Calculated properties

Within binary-encounter-Bethe (BEB) theory on Hartree-Fock orbitals with an ωB97M-V threshold, gaseous P(NH2) (name: amidophosphorus) (remark: this method missed its lab check; a ground state's spin is unsure) is found to have a peak total electron-impact ionization cross section of 6.35 Å².
Within HSE06+D3(BJ)//r2SCAN+rVV10, Os/1T-HfS2 monolayer (single adatom) (remark: the same calculation in r2SCAN+rVV10 missed its lab check on metal adatoms) is found to have an adsorption energy from the free atom (negative if bound) of -4.767 eV.
Ag adatom at a close-packed Nb(110) step was studied in transition-state theory on r2SCAN+rVV10 with PBEsol's prefactor (remark: this method missed its lab check on barriers; the program warned about an electronic state; the slab's magnetism may be an artefact; the prefactor is assumed, and may be tenfold off), where its rate per path of descending the step by exchange (25 °C) equals 4e-05 s⁻¹, its rate per path of descending the step by exchange (100 °C) equals 0.080 s⁻¹, its rate per path of descending the step by exchange (250 °C) equals 460 s⁻¹ and its rate per path of descending the step by exchange (400 °C) equals 56000 s⁻¹.
the gas-phase formation of Co(OOH)(CO)3 and CH3CHCH2 from Co(CH2CHCH2)(CO)3 and H2O2 by protonolysis was studied in ωB97X-D3(BJ), where its Co-C distance (reacting bond in the first reactant) equals 1.99 Å, its Co-C Mayer bond order (reacting bond in the first reactant) equals 1.93, its Hirshfeld charge on the Co in the first reactant equals -0.02 e, its H-O distance (reacting bond in the second reactant) equals 0.97 Å and its H-O Mayer bond order (reacting bond in the second reactant) equals 0.98.
V_O near the Al2O3/In0.5Ga0.5As(001) interface (As-terminated In0.5Ga0.5As) (1.8 Å into the amorphous Al2O3 from interface 1, the upper As-terminated (001) face of In0.5Ga0.5As against Al2O3, total charge +2, reaction: H in the O vacancy + H on a nearby anion → the vacancy + H2) was studied in DFT-HSE06 (remark: one path at one site in one model; the H2 is bound to the site; not checked against measurements), where its reverse barrier equals 0.34 eV.
Within rev-vdW-DF2, the band of the rock of SiH2 bonded to C and Si (mixed with the motion of the slab's own bonds; one mode per cell) at the reacting site after the step SiH3CH3(g) → SiH2CH3* + H* (at the two atoms of one dimer (bare Si and bare Si)) on clean (2 × 1) Si(001) surface (2.4 nm² cell) (remark: not checked against measurements; the product may have lower forms) is found to have an infrared intensity (per cell, field normal to the surface) of 0.3 km/mol.
Within DFT-r2SCAN, an O atom (bonded to 2 Ga and 1 Zn; 2.91 Å from the defect) at an O vacancy (charge +2; the missing O was bonded to 3 Ga; nearest metals Ga at 2.3 Å, Ga at 2.3 Å, Ga at 2.9 Å, Zn at 3.0 Å and Ga at 3.0 Å) in amorphous InGaZnO_x (In/Ga/Zn molar ratio 1/4/1) (remark: not checked against measurements; a learned potential made the glass; includes a lasting rearrangement of the glass; without the cell's charged background, about 0.2 eV higher per unit of positive charge; with the core hole its sign may differ) is found to have an initial-state O 1s binding-energy shift (relative to its element's mean in the defect-free film) of 0.48 eV and an initial-state O 1s binding-energy shift (relative to the same atom without the defect) of 0.27 eV.
S diffusion along the coherent interface of Cu(111) with two sheets of h-BN (matched at 1:1 surface cells, rotated by 0°, BN strained by 0.7% and 0.7%) was studied in rev-vdW-DF2 (remark: the same calculation in r2SCAN missed its lab check; an idealized interface), where its energy of the substitutional S above the most stable state of S there equals 0.00 eV, its energy of the pair of substitutional S and a vacancy on Cu sites above the most stable state of S there equals 0.50 eV and its energy of the S interstitial or interstitialcy above the most stable state of S there equals 0.83 eV.
Within HISS, a nitrogen interstitial defect in monoclinic ZrO2 (net spin 0 μB at charge +1 and 1 μB at charge 0, in a metastable form at charge +1) (remark: a lower electronic state was found; one charge is never the lowest (negative U); such values missed their lab check) is found to have a relaxation energy (charge +1, from the geometry of charge 0) of 2.36 eV.
Within rev-vdW-DF2, the reaction Mo(CH2CHCH2)Cp(CO)2* → Mo(CH2CHCH2)(CO)2* + (Cp)* on Mo(111) (remark: this method missed its lab check; the barrier may be far too high, as the path may not begin at the reactant's lowest pose; only an estimate, as no saddle converged) is found to have an activation barrier from the adsorbed reactant of 1.32 eV and an energy of the transition state relative to the gas-phase reactant of -3.58 eV.
Within PBEsol on HSE06 geometries, Si on C's site next to interstitial O in 4H-SiC (P63mc) (4H polytype, charge -1, spin 1/2, on the hexagonal site of C, about Cs symmetry, nucleus: Si with 1 O at 1.82 Å and 4 Si at 2.15 to 2.24 Å, part of the defect and with the most spin) (remark: this charge is never the stable one; the isotropic part lacks core polarization) is found to have an isotropic ²⁹Si hyperfine coupling a of -93.2 MHz and an axial ²⁹Si hyperfine coupling b (A∥ = a + 2b) of -15.7 MHz.
Diffusion of interstitial rhenium in Al1 C1 Ti2 (P63/mmc) was studied in PBEsol on r2SCAN geometries (remark: not checked against measurements), where its migration barrier (within the (001) plane) equals 0.76 eV, its upper bound on the migration barrier (in all three dimensions) equals 6.72 eV and its solution energy at the highest saddle (against bulk Re) equals 2.59 eV.
Within r2SCAN+rVV10, the etch step COF2(g) → COF (on 1 O) + F (on 1 Ge) (COF2 breaking its C-F bond) on clean rutile GeO2(110) surface (1.07 nm² cell) (remark: sensitive to the slab's thickness) is found to have a F-C distance at the transition state (a bond that the reaction breaks) of 1.57 Å and a lower bound on the transition state's imaginary frequency of 309 cm-1.
Within r2SCAN+rVV10, Si(OEt)4 adsorbed on bare Cu2O(111) (coverage 0.81 per nm², intact) is found to have a deformation energy of the surface of 1.21 eV, a deformation energy of the adsorbate of 3.85 eV, an interaction energy of the deformed adsorbate and surface of -7.30 eV and a nonlocal dispersion term of the adsorption energy of -1.01 eV.
A Zn atom (neighbours O at 1.90, 2.01, 2.06 and 2.11 Å; nearest metal Ga at 2.73 Å; 2.24 Å from the defect) at an O vacancy (charge +1; the missing O was bonded to 2 Ga and 1 Zn; nearest metals Ga at 1.9 Å, Zn at 2.2 Å, Ga at 2.7 Å, Ga at 3.1 Å and Ga at 3.3 Å) in amorphous Ga-Zn-O with Ga:Zn = 2:1 was studied in LAK on r2SCAN geometries (remark: a learned potential made the glass; this form is never the stable one in HSE06), where its net s spin on the atom (in its PAW sphere) equals 0.002 electrons, its net p spin on the atom (in its PAW sphere) equals 0.002 electrons and its net d spin on the atom (in its PAW sphere) equals 0.006 electrons.
The band of the symmetric Si-O stretch of O bonded to C and Si (mixed with the symmetric Si-O stretch of O bonded to two Si; one mode per cell) at the reacting site after the step O-H* + SiPh(OMe)3 → O-SiPh(OMe)2* + MeOH on OH-terminated amorphous SiO2 (4.1 OH nm⁻²) (1.5 nm² cell) was studied in r2SCAN+rVV10 (remark: one small patch, and a learned potential made the glass; the product may have lower forms), where its mean length of the stretching bonds equals 1.645 Å, its Cartesian force constant between the bond's two atoms (along the bond) equals 23.2 eV/Å² and its share of the named motion in the band equals 46 %.
the gas-phase oxidative addition Rh(EtCp)(CO) + H2O → RhH(EtCp)(OH)(CO) was studied in ωB97X-D3(BJ), where its activation entropy at 298 K and 1 bar (from separated reactants, singlet path) equals -158.5 J/(mol K) and its zero-point contribution to the activation enthalpy (from separated reactants, singlet path) equals 1.3 kJ/mol.
Germanium incorporated on the zinc sublattice in zinc-blende ZnS (with the pure elements as reservoirs) was studied in r2SCAN with HSE06 band edges (remark: not checked against measurements), where its formation energy with Fermi level in mid gap equals 2.84 eV and its most stable charge with Fermi level in mid gap equals 0.00 e.
Within r2SCAN+rVV10, the Mo/o-Hf0.5Zr0.5O2/Mo stack in short circuit ((001)-oriented Pca2_1 film, (110)-oriented metal) (8 cation planes thick, ordered alloy, bcc Mo strained to fit the film, abrupt single-domain model, polarization counted from cubic fluorite, with Ti in place of the metal of the electrode's first plane at its top interface, polarized toward the top interface) (remark: not checked against measurements) is found to have an out-of-plane strain in the film's middle (relative to the bulk at the same in-plane lattice) of 0.3 % and a mean out-of-plane polar cation-anion offset in the bulk of 0.29 Å.
the gas-phase abstraction W((CH3)3CN)2(N(CH3)2)2 + H → W((CH3)3CN)2(CH3NCH2)(N(CH3)2) + H2 was studied in transition-state theory with Eckart tunneling on ωB97M-V//ωB97X-D3(BJ) (remark: not checked against measurements), where its log10 of the reaction probability per collision (100 °C, high-pressure limit) equals -3.9, its log10 of the reaction probability per collision (200 °C, high-pressure limit) equals -3.5, its log10 of the reaction probability per collision (300 °C, high-pressure limit) equals -3.3 and its log10 of the reaction probability per collision (400 °C, high-pressure limit) equals -3.0.
Within ωB97M-V/SMD//B3LYP-D4, the transition state in the aqueous oxidation of the Ge-H bond of Ge(GeH3)2(OH)-H (a cluster model of germanium) by HO2⁻ (3 further explicit waters, etchant at 1 mol/L, one-step oxidation; at this point: Ge-O forms, H-O forms, Ge-H breaks, O-O breaks and H transfer) (remark: probably too high, as this functional overestimates saddles with a long O-O bond) is found to have a Ge-H Wiberg bond order (bond to the leaving group) of 0.63, an intrinsic atomic orbital charge on the central Ge of 0.73 e, an intrinsic atomic orbital charge on the leaving H of -0.04 e and a Ge-O Wiberg bond order (forming bond) of 0.42.
Within DFT-r2SCAN, aluminum incorporated on the gallium sublattice next to an oxygen vacancy in β-Ga2O3 (C2/m) (on the O site with 3 Ga neighbours at a mean 1.91 Å and the Ga site with 6 O neighbours at a mean 2.00 Å, net spin 0 μB at charge +2 and 1 μB at charge +1, in a metastable form at charge +2) (remark: one charge is never the lowest (negative U); the pair isn't bound at some charges) is found to have a mass-weighted displacement ΔQ between the charge states (+2/+1) of 9.25 amu^½ Å and a largest displacement of an atom between the charge states (+2/+1) of 1.04 Å.
gaseous SnCl(OMe) (name: chloro(methoxo)tin) was studied in binary-encounter-Bethe (BEB) theory on G0W0 levels//ωB97X-D3(BJ) (remark: not checked against measurements), where its electron energy at the peak of the ionization cross section equals 68 eV.
Within LAK on r2SCAN geometries, an O atom (bonded to 4 In; 3.48 Å from the defect) at an O vacancy with one H 2.6 Å away (charge -1; as H on metal; the missing O was bonded to 2 In and 2 Zn; the metals nearest to the vacant site are In at 1.6 Å, In at 2.0 Å, Zn at 2.2 Å, Zn at 2.3 Å and Ga at 3.4 Å) in amorphous InGaZnO4 of low density (5.24 g/cm³) (remark: such values missed their lab check; a learned potential made the glass; metals trap two of the electrons, and in HSE06 such forms are almost never as stable as charge +1) is found to have a quadrupole coupling C_Q of ¹⁷O of -2.39 MHz.